First-principles data

scandium nitride Sc₆N₅ (C2/m, #12) | DFT-LDA | rigidity modulus 143 GPa | Young's modulus 342 GPa
B2 GdAu | r2SCAN meta-GGA | rigidity modulus 32 GPa | Young's modulus 85 GPa
Ba2(O2)F2 (C2/m) | r2SCAN meta-GGA | rigidity modulus 30 GPa | Young's modulus 78 GPa
Cu₂₀O₈(AsO₄)₇(PO₄) (P1, #1) | r2SCAN+U | rigidity modulus 45 GPa | Young's modulus 116 GPa
intermetallic HfW₂ (I4/mmm, #139) | r2SCAN meta-GGA | rigidity modulus 81 GPa | Young's modulus 216 GPa
TiSnS3 (Pnma) | r2SCAN+rVV10 | rigidity modulus 23 GPa | Young's modulus 56 GPa
NiIn3 (Pnma) | r2SCAN+rVV10 | rigidity modulus 34 GPa | Young's modulus 89 GPa
Y₄CSe₃ (I4/mmm, #139) | r2SCAN meta-GGA | rigidity modulus 56 GPa | Young's modulus 138 GPa
holmium chromium molybdenum oxide Ho₈Cr₇MoO₃₂ (I222, #23) | r2SCAN+U | rigidity modulus 52 GPa | Young's modulus 139 GPa
barium calcium telluride BaCaTe₄ (P4/nbm, #125) | r2SCAN+rVV10 | rigidity modulus 22 GPa | Young's modulus 55 GPa
TiSnSb (Fddd) | r2SCAN meta-GGA | rigidity modulus 54 GPa | Young's modulus 134 GPa
L12 Pd₃Sn (Pm-3m, #221) | r2SCAN+rVV10 | rigidity modulus 66 GPa | Young's modulus 175 GPa
manganese palladium germanide MnPdGe (P-62m, #189) | r2SCAN meta-GGA | rigidity modulus 36 GPa | Young's modulus 98 GPa
Zr₂PSe₂ (R-3m, #166) | r2SCAN meta-GGA | rigidity modulus 25 GPa | Young's modulus 61 GPa
intermetallic Mn₃RuAl₄ (Pmma, #51) | r2SCAN meta-GGA | rigidity modulus 78 GPa | Young's modulus 187 GPa
intermetallic YPd₅Au₂ (I4/mmm, #139) | r2SCAN meta-GGA | rigidity modulus 46 GPa | Young's modulus 126 GPa